Crystal  System  Functional  Shortest bond from adsorbate C to surface Cu [Å]
CH2 adsorbed on the clean Cu(111) surface  molecularly adsorbed at 1.14 per nm²  rev-vdW-DF2  1.98